According to r2SCAN+rVV10, baddeleyite-type TiO2 (stress-free) (remark: not checked against measurements; the baddeleyite-type cell is probably only metastable; these methods wrongly put other TiO2 phases below rutile; the baddeleyite-type cell's phonons weren't tested) has a total energy with respect to the rutile phase of 54.9 meV per formula unit.

At the r2SCAN+rVV10 level, the alpha-PbO2-type polymorph of TiO2 with 1 yttrium and 1 antimony co-substituted for titanium in every 8 formula units (lowest arrangement found, stress-free) (remark: this method missed its lab check; these methods wrongly put other TiO2 phases below rutile; the α-PbO2-type cell's phonons weren't tested) shows a total energy with respect to the rutile phase of -68.0 meV per formula unit.

At the PBEsol level, the alpha-PbO2-type polymorph of TiO2 with 1 magnesium and 2 antimony co-substituted for titanium in every 8 formula units (lowest arrangement found, stress-free) (remark: the same calculation in r2SCAN+rVV10 missed its lab check; these methods wrongly put other TiO2 phases below rutile; the α-PbO2-type cell's phonons weren't tested) shows a total energy with respect to the rutile phase of -7.4 meV per formula unit.

According to HSE06 on r2SCAN+rVV10 geometries, anatase TiO2:Ce (3 Ce_Ti per 8 f.u.) (one quasi-random cell, stress-free) (remark: the same calculation in r2SCAN+rVV10 missed its lab check; the anatase cell is probably only metastable; the anatase cell is partly reconstructed; functionals give different forms of the anatase cell; these methods wrongly put other TiO2 phases below rutile) has a total energy with respect to the rutile phase of -156.4 meV per formula unit.

At the PBEsol level, anatase-type TiO2 containing 1 oxygen vacancy and 2 Ti-site Al for every 24 formula units (lowest arrangement found, stress-free) (remark: the same calculation in r2SCAN+rVV10 missed its lab check; these methods wrongly put other TiO2 phases below rutile) shows a total energy with respect to the rutile phase of -56.4 meV per formula unit.

According to HSE06 on r2SCAN+rVV10 geometries, the 8-formula-unit anatase TiO2 cell containing 2 Y_Ti and 2 Cl_O (lowest arrangement found, stress-free) (remark: the same calculation in r2SCAN+rVV10 missed its lab check; functionals give different forms of the anatase cell; these methods wrongly put other TiO2 phases below rutile) has a total energy with respect to the rutile phase of -40.0 meV per formula unit.

At the r2SCAN+rVV10 level, anatase TiO2:Te (2 Te_Ti per 8 f.u.) (one quasi-random cell, stress-free) (remark: this method missed its lab check; these methods wrongly put other TiO2 phases below rutile) shows a total energy with respect to the rutile phase of -50.6 meV per formula unit.

At the LDA level, TiO2:Ca (α-PbO2 structure, 1 Ca_Ti and 1 V_O in the 16-f.u. cell) (lowest arrangement found, stress-free) (remark: the same calculation in r2SCAN+rVV10 missed its lab check; the rutile cell can't hold a distortion that may lower it; the α-PbO2-type cell is partly reconstructed; these methods wrongly put other TiO2 phases below rutile; the α-PbO2-type cell's phonons weren't tested) shows a total energy with respect to the rutile phase of -52.3 meV per formula unit.

According to r2SCAN+rVV10, anatase TiO2 with 2 Al for Ti and 1 O vacancy in 16 formula units (lowest arrangement found, stress-free) (remark: this method missed its lab check; these methods wrongly put other TiO2 phases below rutile) has a total energy with respect to the rutile phase of 30.5 meV per formula unit.

According to LDA, TiO2:Bi (α-PbO2 structure, 2 Bi_Ti and 1 V_O in the 12-f.u. cell) (lowest arrangement found, stress-free) (remark: the same calculation in r2SCAN+rVV10 missed its lab check; the rutile cell is partly reconstructed; the rutile cell can't hold a distortion that may lower it; the α-PbO2-type cell is partly reconstructed; these methods wrongly put other TiO2 phases below rutile; the α-PbO2-type cell's phonons weren't tested) has a total energy with respect to the rutile phase of -119.7 meV per formula unit.

At the r2SCAN+rVV10 level, TiO2 in the brookite structure with substitution of 6 Ge for Ti per 8 f.u. (one quasi-random cell, stress-free) (remark: this method missed its lab check; these methods wrongly put other TiO2 phases below rutile; the brookite cell's phonons weren't tested) shows a total energy with respect to the rutile phase of 121.2 meV per formula unit.

At the PBEsol level, α-PbO2-type TiO2 with 2 Zn for Ti and 4 Ta for Ti in 12 formula units (lowest arrangement found, stress-free) (remark: the same calculation in r2SCAN+rVV10 missed its lab check; these methods wrongly put other TiO2 phases below rutile; the α-PbO2-type cell's phonons weren't tested) shows a total energy with respect to the rutile phase of -16.9 meV per formula unit.

According to r2SCAN+rVV10, brookite TiO2 with 2 Zn for Ti and 2 O vacancies in 8 formula units (lowest arrangement found, stress-free) (remark: this method missed its lab check; the rutile cell is probably only metastable; these methods wrongly put other TiO2 phases below rutile; the brookite cell's phonons weren't tested) has a total energy with respect to the rutile phase of -85.7 meV per formula unit.

According to LDA, a brookite TiO2 supercell of 8 formula units with 2 Ti replaced by Gd and 1 O removed (lowest arrangement found, stress-free) (remark: the same calculation in r2SCAN+rVV10 missed its lab check; the brookite cell is partly reconstructed; these methods wrongly put other TiO2 phases below rutile; the brookite cell's phonons weren't tested) has a total energy with respect to the rutile phase of -199.5 meV per formula unit.

According to r2SCAN+rVV10, (In, Cl)-codoped TiO2 in the α-PbO2 structure (2 In_Ti + 2 Cl_O in 8 f.u.) (lowest arrangement found, stress-free) (remark: this method missed its lab check; the α-PbO2-type cell is partly reconstructed; these methods wrongly put other TiO2 phases below rutile; the α-PbO2-type cell's phonons weren't tested) has a total energy with respect to the rutile phase of 29.6 meV per formula unit.

At the PBEsol level, a brookite TiO2 supercell of 16 formula units with 2 Ti replaced by Gd and 1 O removed (lowest arrangement found, stress-free) (remark: the same calculation in r2SCAN+rVV10 missed its lab check; the rutile cell is partly reconstructed; the rutile cell can't hold a distortion that may lower it; the brookite cell is partly reconstructed; these methods wrongly put other TiO2 phases below rutile; the brookite cell's phonons weren't tested) shows a total energy with respect to the rutile phase of -57.8 meV per formula unit.

At the HSE06 on r2SCAN+rVV10 geometries level, anatase TiO2 with 1 Ba for Ti and 2 F for O in 8 formula units (lowest arrangement found, stress-free) (remark: the same calculation in r2SCAN+rVV10 missed its lab check; the rutile cell is partly reconstructed; these methods wrongly put other TiO2 phases below rutile) shows a total energy with respect to the rutile phase of -173.6 meV per formula unit.

At the r2SCAN+rVV10 level, anatase TiO2 co-doped with 1 Sc and 1 Sb on Ti sites per 8 formula units (lowest arrangement found, stress-free) (remark: this method missed its lab check; these methods wrongly put other TiO2 phases below rutile) shows a total energy with respect to the rutile phase of 46.4 meV per formula unit.

According to r2SCAN+rVV10, TiO2:La (α-PbO2 structure, 2 La_Ti and 1 V_O in the 8-f.u. cell) (lowest arrangement found, stress-free) (remark: this method missed its lab check; the rutile cell is probably only metastable; the rutile cell is partly reconstructed; the α-PbO2-type cell is probably only metastable; the α-PbO2-type cell is partly reconstructed; these methods wrongly put other TiO2 phases below rutile; the α-PbO2-type cell's phonons weren't tested) has a total energy with respect to the rutile phase of -181.5 meV per formula unit.

According to HSE06 on r2SCAN+rVV10 geometries, the alpha-PbO2-type polymorph of TiO2 with 2 aluminum and 2 antimony co-substituted for titanium in every 8 formula units (lowest arrangement found, stress-free) (remark: the same calculation in r2SCAN+rVV10 missed its lab check; these methods wrongly put other TiO2 phases below rutile; the α-PbO2-type cell's phonons weren't tested) has a total energy with respect to the rutile phase of 57.2 meV per formula unit.

At the PBEsol level, (Zn, F)-codoped TiO2 in the α-PbO2 structure (1 Zn_Ti + 2 F_O in 8 f.u.) (lowest arrangement found, stress-free) (remark: the same calculation in r2SCAN+rVV10 missed its lab check; these methods wrongly put other TiO2 phases below rutile; the α-PbO2-type cell's phonons weren't tested) shows a total energy with respect to the rutile phase of 8.1 meV per formula unit.

According to PBEsol, the alpha-PbO2-type polymorph of TiO2 with 1 bismuth and 1 tantalum co-substituted for titanium in every 8 formula units (lowest arrangement found, stress-free) (remark: the same calculation in r2SCAN+rVV10 missed its lab check; the α-PbO2-type cell is partly reconstructed; these methods wrongly put other TiO2 phases below rutile; the α-PbO2-type cell's phonons weren't tested) has a total energy with respect to the rutile phase of -72.9 meV per formula unit.

According to r2SCAN+rVV10, anatase TiO2 co-doped with 3 Ga and 3 Ta on Ti sites per 8 formula units (one quasi-random cell, stress-free) (remark: this method missed its lab check; these methods wrongly put other TiO2 phases below rutile) has a total energy with respect to the rutile phase of 103.6 meV per formula unit.

At the HSE06 on r2SCAN+rVV10 geometries level, the alpha-PbO2-type polymorph of TiO2 with 1 yttrium and 1 tantalum co-substituted for titanium in every 8 formula units (lowest arrangement found, stress-free) (remark: the same calculation in r2SCAN+rVV10 missed its lab check; the α-PbO2-type cell is partly reconstructed; these methods wrongly put other TiO2 phases below rutile; the α-PbO2-type cell's phonons weren't tested) shows a total energy with respect to the rutile phase of -43.5 meV per formula unit.

At the PBEsol level, anatase-type TiO2 containing 1 oxygen vacancy and 1 Ti-site Mg for every 8 formula units (lowest arrangement found, stress-free) (remark: the same calculation in r2SCAN+rVV10 missed its lab check; the anatase cell is probably only metastable; these methods wrongly put other TiO2 phases below rutile) shows a total energy with respect to the rutile phase of -51.6 meV per formula unit.

According to HSE06 on r2SCAN+rVV10 geometries, anatase TiO2:Te (1 Te_Ti per 8 f.u.) (stress-free) (remark: the same calculation in r2SCAN+rVV10 missed its lab check; these methods wrongly put other TiO2 phases below rutile) has a total energy with respect to the rutile phase of -55.7 meV per formula unit.

According to HSE06 on r2SCAN+rVV10 geometries, anatase TiO2:Ge (1 Ge_Ti per 16 f.u.) (stress-free) (remark: the same calculation in r2SCAN+rVV10 missed its lab check; these methods wrongly put other TiO2 phases below rutile) has a total energy with respect to the rutile phase of -77.8 meV per formula unit.

According to HSE06 on r2SCAN+rVV10 geometries, TiO2:Al (α-PbO2 structure, 2 Al_Ti and 1 V_O in the 12-f.u. cell) (lowest arrangement found, stress-free) (remark: the same calculation in r2SCAN+rVV10 missed its lab check; these methods wrongly put other TiO2 phases below rutile; the α-PbO2-type cell's phonons weren't tested) has a total energy with respect to the rutile phase of 22.9 meV per formula unit.

At the PBEsol level, the 16-formula-unit anatase TiO2 cell containing 1 substitutional Ga_Ti and 1 interstitial H_i (lowest arrangement found, stress-free) (remark: the same calculation in r2SCAN+rVV10 missed its lab check; the rutile cell can't hold a distortion that may lower it; these methods wrongly put other TiO2 phases below rutile) shows a total energy with respect to the rutile phase of -39.0 meV per formula unit.

According to HSE06 on r2SCAN+rVV10 geometries, the 16-formula-unit anatase TiO2 cell containing 1 Al_Ti and 1 F_O (lowest arrangement found, stress-free) (remark: the same calculation in r2SCAN+rVV10 missed its lab check; these methods wrongly put other TiO2 phases below rutile) has a total energy with respect to the rutile phase of -72.3 meV per formula unit.

According to r2SCAN+rVV10, brookite GeO2 (stress-free) (remark: this method missed its lab check; the brookite cell's phonons weren't tested) has a total energy with respect to the rutile phase of 202.8 meV per formula unit.

According to PBEsol, the 8-formula-unit anatase TiO2 cell containing 1 Lu_Ti and 1 F_O (lowest arrangement found, stress-free) (remark: the same calculation in r2SCAN+rVV10 missed its lab check; these methods wrongly put other TiO2 phases below rutile) has a total energy with respect to the rutile phase of -60.3 meV per formula unit.